VAlF$_5$ in #71, (0 0 1) surface plane, 3.8-Å-thick slab
functional: r2SCAN
electron affinity: 6.41 eV

1T-Li$_2$NiO$_2$, (0001) surface plane, 4.9-Å-thick slab
functional: r2SCAN
electron affinity: 0.97 eV